Calculations on wz-ZnO with Sn and compensating vacancies on 2.08% and 2.08% of the cation lattice sites, respectively (no applied stress, one SQS realization with cell contents Zn46SnO48) with DFT-HSE06 (remark: not checked against measurements) yield an open-circuit LA velocity along c, v_L^D of 6.15 km s⁻¹.

With DFT (LDA), we obtain for wurtzite GaN containing 33.3 at.% neodymium relative to total cations (no applied stress, one SQS realization with cell contents Ga32Nd16N48) (remark: not checked against measurements) an open-circuit LA velocity along c, v_L^D of 5.95 km s⁻¹.

Calculations on wurtzite ZnS containing 41.7 at.% calcium relative to total cations (no applied stress, one SQS realization with cell contents Zn28Ca20S48) with DFT-r2SCAN (remark: not checked against measurements) yield an open-circuit LA velocity along c, v_L^D of 4.91 km s⁻¹.

Calculations on wurtzite GaN containing 16.7 at.% iron relative to total cations (no applied stress, one SQS realization with cell contents Ga40Fe8N48) with r²SCAN+rVV10 (remark: not checked against measurements; an electronic state is unsure) yield an open-circuit LA velocity along c, v_L^D of 7.98 km s⁻¹.

With DFT-HSE06, we obtain for wurtzite ZnS containing 8.33 at.% calcium relative to total cations (no applied stress, one SQS realization with cell contents Zn44Ca4S48) (remark: not checked against measurements) an open-circuit LA velocity along c, v_L^D of 5.45 km s⁻¹.